DFT results

compound, symmetry, system, method, remark, result, experimental value
(11-20)-oriented norsethite MgBaC2O6 surface, R-3m, 5.0-Å-thick slab, PBEsol, -, IP 6.54 eV, -
(110)-oriented tetragonal SiS2 surface, I-42d, 7.8-Å-thick slab, LDA, -, calculated Eg (direct) 2.272 eV, -
ordered Ga1.5Al0.5O3, R3, "neutral v_O (site 1 of 2), 40-atom supercell, referenced to the pure elements", SevenNet-0 (machine-learned potential), -, ΔEf 5.13 eV, -
(101)-oriented Fe2KAs2 surface, I4/mmm, 3.6-Å-thick slab, PBE, -, work function 4.32 eV, -
(001)-oriented NiCoSi2 surface, P2_1, 13.3-Å-thick slab, PBE, -, work function 4.75 eV, -
diamond cubic Si, Fd-3m, -, r2SCAN, -, lattice constant a 5.444 Å, "a = 5.43 Å (diamond, 300 K)"
ordered Si0.5Sn0.25Ge0.25, P-4m2, -, r2SCAN, -, elastic-constant Debye temperature TD 392.4 K, -
AuCuSn2, Imm2, "(010) surface, 10.5 Å film", PET-MAD-S 1.6 (machine-learned potential), -, surface energy per unit area 1.05 J/m2, -
YScInN3, I4mm, "neutral N vacancy (next to 4 In, 1 Sc and 1 Y), 30-atom cell, from the pure elements", LDA, doubtful: it includes the strain energy of another functional's geometry, ΔEf 2.12 eV, -
La2NiS4, I4/mmm, -, MACE-MPA-0 (machine-learned potential), without LO-TO splitting, maximum zone-center phonon frequency (no LO-TO splitting) 268 1/cm, -
AlSrGe, -, "(11-20) thin film, roughly 11 angstroms thick, using the ordered phase's crystallographic axes, outermost aluminum atoms replaced by zinc", r2SCAN, -, work function 3.24 eV, -
Cs2PbSnBr5Cl, Amm2, -, PET-OMAD-S (machine-learned potential), -, highest phonon frequency at q = 0 for the cell used in the calculation 198.4 1/cm, -